First-principles data

Task: estimate the RPBE//rev-vdW-DF2 result for the reaction SiCH3* → CH3* + Si* on Si-terminated C49-TiSi2(021) (axes a < c < b) (remark: not checked against measurements).
Answer: ΔE of reaction with adsorbates at infinite separation 0.24 eV

Task: estimate the rev-vdW-DF2 result for Si3H8 adsorbed on Si-terminated NiSi2(111).
Answer: ΔZPE_ads 0.02 eV, Bader charge on the adsorbate (net) -0.06 e, work function change upon adsorption at one adsorbate per 1.15 nm² -0.05 eV and highest harmonic vibrational frequency of the adsorbate 2147 cm-1

Q: What does optB88-vdW//rev-vdW-DF2 give for the reaction Al(dmap)Cl* → AlCl* + dmap* on Al-terminated θ-CuAl2(001) (dmap: 1-dimethylamino-2-propoxide) (remark: the same calculation in rev-vdW-DF2 missed its lab check; DFT didn't follow the whole path)?
A: The forward activation barrier from the adsorbed reactant is 1.16 eV.

Task: estimate the B3LYP-D4/C-PCM result for the rupture of the Si–N linkage upon HF2⁻ attack on Si(NH2)2F–NHSiH3 (a molecular model of silicon nitride) in aqueous media (2 further explicit waters, etchant at 1 mol/L, associative path) (remark: this method missed its lab check; probably overstates the barrier, as another protonated group would leave first; ωB97M-V's Si-N barriers are far below those from measured etch rates).
Answer: ΔG(lower → upper point) at T = 25 °C using the barrier-determining pair from ωB97M-V 62.5 kJ/mol

Q: What does CCSD(T)//ωB97X-D3(BJ) give for the gas-phase dissociative ionization e⁻ + CF4 → CF3⁺ + F + 2 e⁻?
A: The 0 K thermochemical threshold energy is 14.60 eV.

Q: What does LAK ΔSCF on r2SCAN geometries give for an O atom (of a hydroxyl; neighbours Ga at 2.01 Å (which has 5 O), Ga at 2.11 Å (6 O), In at 2.25 Å (5 O); H at 0.991 Å; 0.99 Å from the defect) at an O vacancy holding two H (charge +2; as one H on metal and a hydroxyl; the missing O was bonded to 3 Ga; nearest metals Ga at 1.8 Å, Ga at 2.4 Å, Ga at 2.8 Å, Ga at 2.9 Å and Ga at 3.1 Å) in amorphous In-Ga-Zn oxide (In:Ga:Zn = 1:4:1) (remark: a learned potential made the glass; without the cell's charged background, about 0.2 eV higher per unit of positive charge)?
A: The ΔBE(O 1s) relative to the O mean in the defect-free film is 1.46 eV.

Task: estimate the hybrid DFT (HSE06) result for Ta(i) in diamond cubic elemental silicon (space group Fd-3m, cubic) (charge +2, spin 3/2, about Td symmetry, nucleus: Ta with 10 Si at 2.49 to 2.79 Å, part of the defect and with the most spin) (remark: transition-metal guests' couplings missed their lab check; sensitive to the k-mesh; much of the isotropic part may be the PAW potential's error; the PAW potential made test molecules' isotropic parts too large; the orbital term is left out, and may be large; the isotropic part lacks core polarization; in a test radical the isotropic part was over 25% off the all-electron value).
Answer: A_iso(¹⁸¹Ta) -97.1 MHz

Task: estimate the r2SCAN on r2SCAN+rVV10 geometries result for a Cl atom (bonded to B, and to Ir of the surface; one of 2 alike) of intact adsorbed BCl3 on O-covered Ir(111) (0.25 ML, fcc sites, 2×2) (coverage 0.98 per nm²) (remark: partly dissociated, with a bond stretched by over 18%; a bond of the surface opens).
Answer: net Bader charge of the chlorine atom in the ground state -0.45 e, Bader charge on core-ionised Cl, counting the hole's positive charge 0.02 e, adsorbate Bader electron gain in the core-hole state (overstates charge transfer) 0.54 and peak-to-peak variation of the initial-state chlorine 2p3/2 shift among like atoms 0.17 eV

Q: What does CCSD(T)//ωB97X-D3(BJ) give for the gas-phase dissociative ionization e⁻ + TeO2Br → TeO2⁺ + Br + 2 e⁻ (remark: not checked against measurements; spin-contaminated)?
A: The 0 K thermochemical threshold energy is 11.48 eV.

Q: What does DFT (r2SCAN) give for a Zn atom (bonded to 4 O; to 6 O without the defect; 3.15 Å from the defect) at interstitial H (charge -1; as a hydroxyl; nearest metals In at 2.5 Å, Zn at 2.7 Å, In at 2.8 Å, In at 2.8 Å and In at 3.1 Å) in a-InGaZnO (In:Ga:Zn = 2:1:3) (remark: such values missed their lab check; a learned potential made the glass; it may ionize in a larger cell; metals trap two of the electrons, and in HSE06 such forms are almost never as stable as charge +1; includes a lasting rearrangement of the glass)?
A: The nuclear quadrupole coupling constant C_Q of ⁶⁷Zn is -17.1 MHz and the ηQ is 0.52.

Q: What does optB88-vdW//rev-vdW-DF2 give for an adlayer of CO on Ni-terminated δ-Ni2Si(100) (axes b < a < c) (1.05 nm² cell) (remark: not checked against measurements)?
A: The coverage-averaged adsorption energy at 1.0/nm², per adsorbate, negative when stable is -1.78 eV, the coverage-averaged adsorption energy at 3.8/nm², per adsorbate, negative when stable is -1.83 eV, the coverage-averaged adsorption energy at 5.7/nm², per adsorbate, negative when stable is -1.71 eV, the coverage-averaged adsorption energy at 7.6/nm², per adsorbate, negative when stable is -1.65 eV, the coverage-averaged adsorption energy at 8.6/nm², per adsorbate, negative when stable is -1.49 eV and the coverage-averaged adsorption energy at 9.6/nm², per adsorbate, negative when stable is -1.36 eV.

Task: estimate the r2SCAN+rVV10 result for one Cu atom on free-standing monolayer 1H-MoS2 with one S vacancy in the upper face, at 4% biaxial tension (where it lands from above, in a periodic sheet of 80 atoms).
Answer: energy of the highest occupied state referenced to the atom-side vacuum level -5.54 eV and LUMO level, with the atom-side vacuum level as zero -5.19 eV

Q: What does PBE0-D3(BJ)/SMD//B3LYP-D4 with 12 explicit outer waters give for the complexation equilibrium [Zn(H2O)6]²⁺ + C2H3N4⁻ ⇌ [Zn(C2H3N4)(H2O)5]⁺ + H2O in water (ligand, in any protonation state: 3-amino-1,2,4-triazole) (remark: the same calculation in ωB97M-V/SMD missed its lab check; the method's mean absolute error on like measurements is 2.2 log units)?
A: The common logarithm of the equilibrium binding constant at 25 °C is 5.7.

Task: estimate the r2SCAN+rVV10 on rev-vdW-DF2 geometries result for an ordered monolayer of the alcohol C18H38O (R-OH → RO* + H*, R = octadecyl, H* on a surface anion) on clean monoclinic HfO2(001) (2.53 molecules per nm², 2 per cell) (remark: this kind of calculation missed its lab check; such changes were mostly too negative).
Answer: work function change upon coating (vacuum level shift, no band bending) -1.13 eV

Q: What does DFT-LDA give for polar o-Hf0.5Zr0.5O2 co-doped with cation-site Al (3.12%) and anion-site F (1.56%) (stress-free, one quasi-random Zr16Hf15AlO63F cell)?
A: The mean static dielectric constant at fixed strain is 22.6, the long-axis (a) static dielectric constant, strain-clamped is 19.6, the static dielectric constant along b at fixed strain is 24.7 and the polar-axis (c) static dielectric constant, strain-clamped is 23.5.

Task: estimate the r2SCAN on HSE06 geometries result for N(i) in β-trisilicon tetranitride (charge -2, spin 1/2, about C1 symmetry, nucleus: N with 3 Si at 1.69 to 1.74 Å, 4.23 Å from the atom with the most spin) (remark: this charge is never the stable one).
Answer: CQ(¹⁴N) -2.24 MHz and N↑ − N↓ in the atom's Voronoi cell 0.020 electrons